Crystal; Space group; Case; Theory; Remark; Transverse orbital magnetoresistance ratio averaged over three axes for field times mean free path of 100 T nm [%]; Transverse orbital magnetoresistance ratio averaged over three axes for field times mean free path of 1000 T nm [%]; Ordinary (orbital) longitudinal magnetoresistance averaged over three axes at a field–mean-free-path product of 100 T nm [%]; Ordinary (orbital) longitudinal magnetoresistance averaged over three axes at a field–mean-free-path product of 1000 T nm [%]
orthorhombic Y₃In₅; No. 63; r2SCAN-relaxed structure, b < a < c; LAK + Boltzmann transport with a constant mean free path; not checked against measurements; 4.1; 74; 1.8; 20